Calculated properties

| compound | case | theory | remark | ΔE_seg referenced to the centre of the slab (negative favours segregation) [eV per N] |
|---|---|---|---|---|
| freestanding (111)-oriented monoclinic ZrO₂ (P21/c) thin film with a thickness of 6 cation layers | bare, doped with 2 N for O and 1 O vacancy per 49 Å² cell, dopants in the second cation layer | one-shot HSE06 on r²SCAN+rVV10 orbitals and geometries | the same calculation in r2SCAN+rVV10 missed its lab check; includes a lasting rearrangement of the host; includes a move of the O vacancy to the surface | -0.377 |
| free-standing (101) slab of tetragonal (P42/nmc) Hf₀.₅Zr₀.₅O₂ with 6 cation layers | indexed on a 3.6 × 3.6 × 5.2 Å cell, Hf and Zr in alternate planes, bare, doped with 1 N for O and 1 F for O per 45 Å² cell, dopants in the outermost cation layer | LDA on r²SCAN+rVV10 geometries | the same calculation in r2SCAN+rVV10 missed its lab check; the doped film is only metastable; the doped film is only metastable with the dopants in the middle | -0.888 |
| freestanding (1̄11)-oriented monoclinic HfO₂ (P21/c) thin film with a thickness of 6 cation layers | with 2 H2O taken up on each face, doped with 2 N for O and 1 O vacancy per 44 Å² cell, dopants in the second cation layer | one-shot HSE06 on r²SCAN+rVV10 orbitals and geometries | the same calculation in r2SCAN+rVV10 missed its lab check | -0.022 |